[DFT-r2SCAN] GeOS (space group R-3): volume per atom = 20.4 Å^3/atom
[r²SCAN+rVV10] monoclinic Cs3W5S10F3 (space group C2): density ρ = 6.32 g cm⁻³, E_compound − E_competing phases = 36 meV per atom, atomization energy per atom = 5.15 eV atom⁻¹